{"formula": "Sc2Hf2N3", "sg": "C2/m", "case": "(110) surface, 9.1 Å film", "xc": "LDA", "density of states within about 0.2 eV of the Fermi level [states/eV per atom]": 0.608}
{"formula": "Pd12TiZr3", "sg": "No. 164", "xc": "optB88-vdW", "calculated band gap [eV]": 0.00}
{"formula": "Sn5Cu10Te14I", "sg": "No. 1", "xc": "LDA", "remark": "doubtful: the average over energy may be far from the value at the Fermi level itself, and can even change the other way", "density of states within about 0.4 eV of the Fermi level [states/eV per atom]": 0.290}
{"formula": "Cd2Sr3P4", "sg": "No. 12", "case": "(010) slab, 8.6 Å slab", "xc": "r2SCAN", "surface energy [J/m2]": 0.86}
{"formula": "In3Ag3LiBa2Ge", "sg": "No. 115", "xc": "r2SCAN", "remark": "doubtful: the cell and its end members may not have kept one structure", "energy of mixing from Ba2LiAg3In4 and Ba2LiAg3Ge4 in the P-4m2 structure [meV/atom]": 30.35}
{"formula": "Ti2TaCo3", "sg": "P4/mmm", "xc": "SevenNet-l3i5 (machine-learned potential)", "bulk modulus [GPa]": 166}
{"formula": "Ca3SO5", "sg": "Imm2", "xc": "MACE-MPA-0 (machine-learned potential)", "elastic Debye temperature [K]": 446.7}
{"formula": "Sr2SbBr", "sg": "No. 166", "case": "(11-20) slab, 11.9 Å slab", "xc": "HSE06", "ionization energy [eV]": 3.95}
{"formula": "Fe2SiGe", "sg": "No. 123", "xc": "LDA", "remark": "doubtful: it includes the strain energy of another functional's geometry", "energy of mixing from FeSi and FeGe in the Pm-3m structure [meV/atom]": 38.02}
{"formula": "CoMoNb2", "sg": "No. 225", "xc": "r2SCAN", "bulk modulus [GPa]": 200}
{"formula": "Ga4InAs3Sb2", "sg": "No. 160", "case": "(11-20) slab, 6.3 Å slab", "xc": "SG4", "electron affinity [eV]": 4.53}
{"formula": "Al2Ga3PSb4", "sg": "No. 160", "case": "(11-20) slab, 6.4 Å slab", "xc": "SevenNet-l3i5 (machine-learned potential)", "surface energy [J/m2]": 0.44}